First-principles data

compound	system	method	remark	net growth per cycle of rhodium at a deposition temperature of 300 °C [atoms/nm²]	net growth per cycle of silicon at a deposition temperature of 300 °C [atoms/nm²]
thermal ALD of RhSi on Si-terminated MnP-type RhSi(011) (axes b < a < c) from [RhCl(PF3)2]2, then SiHCl3, then H2	doses: 10 Pa for 2 s then 100 Pa for 10 s then 100 Pa for 10 s, with 5 s purges	a mean-field microkinetic model on r²SCAN+rVV10//rev-vdW-DF2 (worse than guessing on published processes)	this model missed its lab check; growth from the precursor alone may be false; some by-products' volatility is assumed; saturation is unsure, as dense layers rebuild the surface; self-limited growth, off the film's composition, with solid Rh2P favoured	2.3	1.2